Simulation summary

Calculations on D022 VNi3 (space group I4/mmm) with GGA-PBEsol yield a smallest principal value of the phonon-limited resistivity tensor at 300 K of 13.48 micro-ohm cm, a maximum-to-minimum directional resistivity ratio of 1.04, a resistivity due to phonon scattering at 77 K, calculated with Ziman's formula of 1.29 micro-ohm cm, a temperature coefficient of resistivity (TCR) due to electron-phonon scattering at 300 K of 0.39 % per K, an electron momentum relaxation time at 300 K (Drude model) of 23.8 fs and a plasma frequency (PBEsol) of 3.86 eV.
Calculations on trigonal K4Cl (space group P-3m1) with GGA-PBEsol yield a smallest principal value of the phonon-limited resistivity tensor at 300 K of 7.99 micro-ohm cm, a maximum-to-minimum directional resistivity ratio of 28.52 and an electrical resistivity of a square nanowire 8 nm wide at 300 K of 25.6 micro-ohm cm.
Calculations on Mg7Bi (space group P-6m2) with r2SCAN meta-GGA yield a smallest principal value of the phonon-limited resistivity tensor at 300 K of 17.03 micro-ohm cm.
Calculations on tetragonal RbRhP (space group P4/nmm) with GGA-PBEsol yield a smallest principal value of the phonon-limited resistivity tensor at 300 K of 20.19 micro-ohm cm, a maximum-to-minimum directional resistivity ratio of 7.44, a resistivity due to phonon scattering at 77 K, calculated with Ziman's formula of 3.91 micro-ohm cm, a temperature coefficient of resistivity (TCR) due to electron-phonon scattering at 300 K of 0.381 % per K, an electron momentum relaxation time at 300 K (Drude model) of 18.6 fs and a plasma frequency (PBEsol) of 3.05 eV.
Calculations on delta1-MoN with GGA-PBEsol yield a smallest principal value of the phonon-limited resistivity tensor at 300 K of 15.57 micro-ohm cm, a maximum-to-minimum directional resistivity ratio of 1.27, a resistivity due to phonon scattering at 77 K, calculated with Ziman's formula of 1.45 micro-ohm cm, a temperature coefficient of resistivity (TCR) due to electron-phonon scattering at 300 K of 0.43 % per K, an electron momentum relaxation time at 300 K (Drude model) of 4.4 fs and a plasma frequency (PBEsol) of 7.84 eV.
Calculations on tetragonal NbSiAs (space group P4/nmm) with GGA-PBEsol yield a smallest principal value of the phonon-limited resistivity tensor at 300 K of 34.97 micro-ohm cm, a maximum-to-minimum directional resistivity ratio of 1.39, a resistivity due to phonon scattering at 77 K, calculated with Ziman's formula of 4.93 micro-ohm cm, a temperature coefficient of resistivity (TCR) due to electron-phonon scattering at 300 K of 0.38 % per K, an electron momentum relaxation time at 300 K (Drude model) of 27.8 fs and a plasma frequency (PBEsol) of 2.14 eV.
With GGA-PBEsol, we obtain for TiP-type HfAs (space group P63/mmc) a smallest principal value of the phonon-limited resistivity tensor at 300 K of 27.54 micro-ohm cm, a maximum-to-minimum directional resistivity ratio of 1.54, a resistivity due to phonon scattering at 77 K, calculated with Ziman's formula of 5.44 micro-ohm cm, a temperature coefficient of resistivity (TCR) due to electron-phonon scattering at 300 K of 0.36 % per K, an electron momentum relaxation time at 300 K (Drude model) of 17.8 fs and a plasma frequency (PBEsol) of 2.96 eV.
Calculations on rhombohedral Li2BeSi (space group R-3m) with GGA-PBEsol yield a smallest principal value of the phonon-limited resistivity tensor at 300 K of 17.88 micro-ohm cm, a maximum-to-minimum directional resistivity ratio of 10.18, a resistivity due to phonon scattering at 77 K, calculated with Ziman's formula of 2.22 micro-ohm cm, a temperature coefficient of resistivity (TCR) due to electron-phonon scattering at 300 K of 0.46 % per K, an electron momentum relaxation time at 300 K (Drude model) of 23.7 fs and a plasma frequency (PBEsol) of 2.84 eV.
Calculations on tetragonal LaRu2As2 (space group I4/mmm) with r2SCAN meta-GGA yield a smallest principal value of the phonon-limited resistivity tensor at 300 K of 43.53 micro-ohm cm, a maximum-to-minimum directional resistivity ratio of 3.81, a phonon-limited resistivity at 77 K from the Ziman formula (r2SCAN) of 19.88 micro-ohm cm, a temperature coefficient of the phonon-limited resistivity at 300 K in r2SCAN of 0.34 % per K, a Drude relaxation time at 300 K (r2SCAN) of 3.2 fs and an intraband plasma energy at the r2SCAN level of 4.20 eV.
Calculations on tetragonal PdAu (space group I41/amd) with r2SCAN meta-GGA yield a smallest principal value of the phonon-limited resistivity tensor at 300 K of 3.34 micro-ohm cm, a maximum-to-minimum directional resistivity ratio of 1.23, a phonon-limited resistivity at 77 K from the Ziman formula (r2SCAN) of 0.66 micro-ohm cm, a temperature coefficient of the phonon-limited resistivity at 300 K in r2SCAN of 0.35 % per K, a Drude relaxation time at 300 K (r2SCAN) of 62.4 fs and an intraband plasma energy at the r2SCAN level of 4.70 eV.
With GGA-PBEsol, we obtain for LaRhSiH (space group P4/nmm) a smallest principal value of the phonon-limited resistivity tensor at 300 K of 37.49 micro-ohm cm, a maximum-to-minimum directional resistivity ratio of 1.23, a resistivity due to phonon scattering at 77 K, calculated with Ziman's formula of 5.85 micro-ohm cm, a temperature coefficient of resistivity (TCR) due to electron-phonon scattering at 300 K of 0.40 % per K, an electron momentum relaxation time at 300 K (Drude model) of 11.1 fs and a plasma frequency (PBEsol) of 3.32 eV.
With GGA-PBEsol, we obtain for Li2MgPt4Zn (space group P4/mmm) a smallest principal value of the phonon-limited resistivity tensor at 300 K of 3.99 micro-ohm cm, a maximum-to-minimum directional resistivity ratio of 1.10, a resistivity due to phonon scattering at 77 K, calculated with Ziman's formula of 0.82 micro-ohm cm, a temperature coefficient of resistivity (TCR) due to electron-phonon scattering at 300 K of 0.36 % per K, an electron momentum relaxation time at 300 K (Drude model) of 25.8 fs and a plasma frequency (PBEsol) of 6.79 eV.